PET-MAD, on structures that it relaxed and DFT didn't gives a La$_{3}$PdAg$_{2}$In$_{3}$(11$\bar{2}$1) slab in P$\bar{6}$2m, No. 189 (remark: on the LaAg side of (11−21), nearest to La) a N$_{2}$ dissociation final-state energy E$_{FS}$ (adjacent fragments, ML potential energies and geometries) of -1.39 eV.